Calculated properties

Formula, Space group, Functional, Remark, Mixing energy relative to NaBr and NaCl in the P42/mnm structure [meV per atom]
orthorhombic ordered NaBr0.25Cl0.75, "Amm2, #38", PBEsol, doubtful: the cell and its end members may not have kept one structure, 1.953
orthorhombic ordered NaBr0.75Cl0.25, "Amm2, #38", r²SCAN, doubtful: the cell and its end members may not have kept one structure, 1.946